Calculated properties

crystal, symmetry, theory, electron band mass [mₑ]
monoclinic Mg3Sb2, C2/m, r²SCAN+rVV10, 0.29
orthorhombic CH4AgClN2S, Pbca, r²SCAN+rVV10, 1.00